Simulation summary

the study of a defect in HSE06 (on r²SCAN+rVV10's structures) run on PmI3 (P63/mmc), Zr on Pm's site (remark: 4f levels left out) finished: HSE06 energy separation between the deepest defect level and the nearest band edge = 1.11 eV, dopant donor level below the CBM (HSE06) = 1.11 eV
the study of a defect in HSE06 (on r²SCAN's structures) run on Zn2Sc2O5 (zinc scandium oxide) (R3m), lanthanum incorporated on the zinc sublattice finished: HSE06 energy separation between the deepest defect level and the nearest band edge = 0.12 eV, HSE06 depth of the La donor level below the CBM = 0.12 eV
a hydrogen-like model (on r²SCAN's band mass) run on WN2 (tungsten nitride) (P6_422), oxygen incorporated on the nitrogen sublattice (remark: a hydrogen-like estimate) finished: HSE06 energy separation between the deepest defect level and the nearest band edge = 0.01 eV, HSE06 depth of the O donor level below the CBM = 0.01 eV
the study of a defect in HSE06 (in r²SCAN's lattice) run on La10Bi8O27 (lanthanum bismuth oxide) (P1), tin incorporated on the lanthanum sublattice finished: HSE06 energy separation between the deepest defect level and the nearest band edge = 0.34 eV, HSE06 depth of the Sn donor level below the CBM = 0.34 eV
a hydrogen-like model (on r²SCAN's band mass) run on YMoN3 (yttrium molybdenum nitride) (C2/c), hafnium incorporated on the yttrium sublattice (remark: a hydrogen-like estimate) finished: HSE06 energy separation between the deepest defect level and the nearest band edge = 0.05 eV, HSE06 depth of the Hf donor level below the CBM = 0.05 eV
the study of a defect in HSE06 (with r²SCAN's lattice and size correction) run on Li7TaO6 (R3), F on O's site finished: HSE06 energy separation between the deepest defect level and the nearest band edge = 0.99 eV, dopant donor level below the CBM (HSE06) = 0.99 eV
a hydrogen-like model (on r²SCAN's band mass) run on Al2GaN5SiZn (P2_1), hafnium incorporated on the aluminum sublattice (remark: a hydrogen-like estimate) finished: HSE06 energy separation between the deepest defect level and the nearest band edge = 0.06 eV, HSE06 depth of the Hf donor level below the CBM = 0.06 eV
a hydrogen-like model (on r²SCAN+rVV10's band mass) run on tetradymite-type Bi2SeTe2, chlorine incorporated on the tellurium sublattice (remark: a hydrogen-like estimate) finished: HSE06 energy separation between the deepest defect level and the nearest band edge = 0.00 eV, HSE06 depth of the Cl donor level below the CBM = 0.00 eV
a hydrogen-like model (on r²SCAN's band mass) run on CuPt-ordered AlAs2Ga, germanium incorporated on the aluminum sublattice (remark: a hydrogen-like estimate) finished: HSE06 energy separation between the deepest defect level and the nearest band edge = 0.01 eV, HSE06 depth of the Ge donor level below the CBM = 0.01 eV
the study of a defect in HSE06 (on r²SCAN's structures) run on Li2W2O7 (lithium tungsten oxide) (P-1), magnesium incorporated on the lithium sublattice finished: HSE06 energy separation between the deepest defect level and the nearest band edge = 0.96 eV, dopant donor level below the CBM (HSE06) = 0.96 eV